HfS4Sr2 (Pbam, orthorhombic), p-type conduction | r2SCAN+SOC | highest power factor normalised by the relaxation time at 300 K with a Seebeck coefficient of magnitude no less than 100 microvolts per K 4.2 ×10¹⁰ W/(m K² s)
Al2PSb (P-4m2, tetragonal), p-type conduction | r2SCAN+SOC (remark: The undoped crystal's own electrons and holes change the coefficient by 10 μV/K or more up to 10¹⁸ per cm³ at 900 K, and the second set's often at heavier doping and lower temperature too. Those values hang on the gap, and on giving electrons and holes the same relaxation time. r2SCAN usually makes a gap too narrow. HSE06 gives these bands a gap of 1.05 eV) | maximum PF/τ at 300 K 15 ×10¹⁰ W/(m K² s) | maximum PF/τ at 600 K 52 ×10¹⁰ W/(m K² s) | maximum PF/τ at 900 K 92 ×10¹⁰ W/(m K² s)
Ag3(NO3)2(N3) (Cmc21), electrons | r2SCAN+SOC | maximum PF/τ at 300 K 11 ×10¹⁰ W/(m K² s) | maximum PF/τ at 600 K 23 ×10¹⁰ W/(m K² s) | maximum PF/τ at 900 K 25 ×10¹⁰ W/(m K² s)
CsAuTe (Pmma), holes | r2SCAN+SOC | maximum PF/τ at 300 K 5.0 ×10¹⁰ W/(m K² s) | maximum PF/τ at 600 K 12 ×10¹⁰ W/(m K² s) | maximum PF/τ at 900 K 20 ×10¹⁰ W/(m K² s)
Na2PtO2 (Immm), holes | r2SCAN+SOC | maximum PF/τ at 300 K 36 ×10¹⁰ W/(m K² s) | maximum PF/τ at 600 K 57 ×10¹⁰ W/(m K² s) | maximum PF/τ at 900 K 63 ×10¹⁰ W/(m K² s)
SrHCl (strontium hydride chloride) (P4/nmm, tetragonal), electrons in the conduction band | HSE06+SOC | maximum PF/τ at 300 K 3.2 ×10¹⁰ W/(m K² s) | maximum PF/τ at 600 K 8.8 ×10¹⁰ W/(m K² s) | maximum PF/τ at 900 K 17 ×10¹⁰ W/(m K² s)
O20Sn3Ti7 (Cmmm, orthorhombic), p-type conduction | r2SCAN+SOC | highest power factor normalised by the relaxation time at 300 K with a Seebeck coefficient of magnitude no less than 100 microvolts per K 4.5 ×10¹⁰ W/(m K² s)
Ba3S8V2 (R-3m, rhombohedral), electrons in the conduction band | HSE06+SOC | maximum PF/τ at 300 K 14 ×10¹⁰ W/(m K² s) | maximum PF/τ at 600 K 17 ×10¹⁰ W/(m K² s) | maximum PF/τ at 900 K 17 ×10¹⁰ W/(m K² s)